{"formula": "3C-SiC", "case": "Re atom occupying a Si lattice site, charge +1, 2 unpaired electrons", "xc": "PBEsol (partly with r2SCAN force constants) + T-matrix", "remark": "not checked against measurements; the defect's scattering is probably a little low; a charged defect's resonance can depend on the cell's size; leaves out scattering by the defect's spin or reorientation", "lowest resonant phonon-scattering frequency (sharp or broad, from the scattering phase shifts) [THz]": 3.5}
{"formula": "alpha-Al₂O₃", "case": "Re atom occupying an Al lattice site, charge +1, 3 unpaired electrons", "xc": "HSE06 (partly with r2SCAN force constants) + T-matrix", "remark": "not checked against measurements; the defect's scattering is probably a little low; a charged defect's resonance can depend on the cell's size; leaves out scattering by the defect's spin or reorientation", "lowest resonant phonon-scattering frequency (sharp or broad, from the scattering phase shifts) [THz]": 4.3}
{"formula": "alpha-Ga₂O₃", "case": "interstitial Al, charge +3", "xc": "HSE06 (partly with r2SCAN force constants) + T-matrix", "remark": "not checked against measurements; the defect's scattering is probably a little low; a charged defect's resonance can depend on the cell's size", "lowest resonant phonon-scattering frequency (sharp or broad, from the scattering phase shifts) [THz]": 3.1}
{"formula": "C", "sg": "Fd3̄m", "case": "substitutional Ba impurity, neutral", "xc": "r2SCAN + T-matrix", "remark": "not checked against measurements", "lowest resonant phonon-scattering frequency (sharp or broad, from the scattering phase shifts) [THz]": 5.4}